First-principles data

r²SCAN predicts that Pd₁₃Si₂ (P1̄) has a worst-axis ρ0λ of 16.8 ×10⁻¹⁶ Ω m². r²SCAN predicts that FeNi₂Pt₆ (Fmmm) has a worst-axis ρ0λ of 10.8 ×10⁻¹⁶ Ω m² and a spin polarization P of the electric current of 38 %. r²SCAN predicts that HfNi₆Al₆ (Immm) has a worst-axis ρ0λ of 26.0 ×10⁻¹⁶ Ω m² and a spin polarization P of the electric current of -2 %. r²SCAN gives SrCa2 (Cmcm) a worst-axis ρ0λ of 123 ×10⁻¹⁶ Ω m². r²SCAN predicts that MgAg₁₄Ga (Amm2) has a worst-axis ρ0λ of 13.0 ×10⁻¹⁶ Ω m². r²SCAN gives La₂IrSi (Amm2) a worst-axis ρ0λ of 55.9 ×10⁻¹⁶ Ω m². r²SCAN gives Sc₄NiRh₂Pt (R3̄m) a worst-axis ρ0λ of 16.3 ×10⁻¹⁶ Ω m². r²SCAN predicts that Ag₂Au₈Al₃ (Cmmm) has a worst-axis ρ0λ of 16.3 ×10⁻¹⁶ Ω m². r²SCAN gives AuAs2 (Pnnm) a worst-axis ρ0λ of 15.2 ×10⁻¹⁶ Ω m². r²SCAN gives VFe6Ge (P4/mmm) a worst-axis ρ0λ of 15.9 ×10⁻¹⁶ Ω m² and a spin polarization P of the electric current of 51 %. r²SCAN gives Sc₈As₃PS₃ (R3̄m) a worst-axis ρ0λ of 26.2 ×10⁻¹⁶ Ω m². r2SCAN+rVV10 gives Sn3Se (Pmm2) a worst-axis ρ0λ of 15.9 ×10⁻¹⁶ Ω m². r²SCAN gives Zr₂CuGa₃ (Fmmm) a worst-axis ρ0λ of 32.5 ×10⁻¹⁶ Ω m². r²SCAN gives VNiGa (P6̄2m) a worst-axis ρ0λ of 22.4 ×10⁻¹⁶ Ω m². r²SCAN gives Y₃NiAl₅ (P6̄2m) a worst-axis ρ0λ of 29.6 ×10⁻¹⁶ Ω m². r²SCAN predicts that YSc₂Sn (P4/mmm) has a worst-axis ρ0λ of 23.0 ×10⁻¹⁶ Ω m² and a spin polarization P of the electric current of 20 %.